Calculated properties

- tetragonal CaHf$_2$Pt$_2$ (I4/mmm, No. 139): r2SCAN interband ε2 (3 eV) 6.7, interband ε2 (5 eV) 9.0
- tetragonal Ta$_5$Nb$_4$Pt (P4/mmm, No. 123): r2SCAN plasma frequency 5.80 eV, rms Fermi velocity 4.64 ×10⁵ m/s, resistivity times mean free path 7.36 ×10⁻¹⁶ Ω m², lowest plasma frequency 4.47 eV, highest plasma frequency 6.36 eV, resistivity times mean free path along best axis 6.08 ×10⁻¹⁶ Ω m²